Calculated properties

SnS, 2D form, on the lattice of SnSe
functional: DFT-LDA
calculated direct gap E_g,dir: 1.312 eV

TaAlSr2O6 (space group P4/mmm), +0.5% biaxial strain in the (001) plane
functional: DFT (r2SCAN)
volume per atom: 12.2 Å³/atom